## Hg2Mg2Se3Te (P-4m2), -0.8% biaxial strain in the (100) plane
DFT (LDA) results
E(ε) − E(0): 0.789 meV/atom
average in-plane stress (σxx + σyy)/2 (tensile > 0): -0.566 GPa

## delafossite copper gallium oxide (R-3m), +1% biaxial (10-10) strain at constant perpendicular cell length
PET-OMat-S+D3(BJ) (machine-learned potential) results
E(ε) − E(0): 2.978 meV/atom
average in-plane stress (σxx + σyy)/2 (tensile > 0): 4.197 GPa